With GGA-PBE, we obtain for the zirconium hafnium nitride ZrHf₃N₄ (R3̄m) (constrained to the ZrTi₃N₄ lattice) a computed band gap of 0.0 eV. Calculations on the magnesium cadmium zinc oxide MgCd₂Zn₃O₆ (Cm) (+3.6% biaxial (100) strain at constant perpendicular cell length) with HSE06@PBE yield a computed band gap of 2.0 eV. Calculations on Li2HfO3 (C2/m) (+3% biaxial strain in the (001) plane) with GGA-PBE yield a computed band gap of 4.0 eV. Calculations on hexagonal trilithium phosphide (P6₃/mmc) with GW (G0W0@PBE) yield a computed band gap of 1.5 eV. Calculations on the tin lead germanide Sn₄PbGe₃ (P3m1) with rSCAN yield a computed band gap of 0.0 eV. Calculations on beta-tetraphosphorus pentasulfide (under +3.6% shear between [100] and [010]) with PBE0@PBE yield a computed band gap of 3.9 eV. Calculations on the sodium tantalum niobium oxide Na₂TaNbO₆ (C2) with r²SCAN yield a computed band gap of 4.3 eV. Calculations on TlBiMo2O6 (Pmm2) (+3% biaxial strain in the (100) plane) with DFT-LDA yield a computed band gap of 0.0 eV. With PBE+D4, we obtain for the gallium aluminum phosphide Ga₂AlP₃ (I4̄m2) ((001)-plane biaxial strain: -1.5%) a computed band gap of 1.5 eV. With HSEsol, we obtain for Ge₂HfO₈Zr (Cm) a computed band gap of 5.6 eV. Calculations on GeO₈Si₂Sn (Cmmm) with HSE yield a computed band gap of 4.5 eV. Calculations on the sodium magnesium phosphide NaMgP (P6₃mc) ((0001)-plane biaxial strain: +2.25%) with GW (G0W0@LDA) yield a computed band gap of 1.6 eV. Calculations on the indium gallium aluminum oxide In₂GaAlO₆ (P6̄m2) with HSE06@PBE yield a computed band gap of 3.2 eV. With GW (G0W0@PBE), we obtain for AsFe₂IZr₂ (R3m) a computed band gap of 0.2 eV. Calculations on zinc-blende GeSi with HSE yield a computed band gap of 1.2 eV. Measurements on Si0.5Ge0.5 (alloy, amorphous) find an optical gap of 1.45 eV (film, hydrogenated a-Si,Ge:H, about 50 at.% Ge, glow discharge, Tauc plot). Calculations on Cu₅Zn intermetallic (P3̄m1) ((112̄0)-plane biaxial strain: -2.4%) with GGA-PBE yield a computed band gap of 0.0 eV.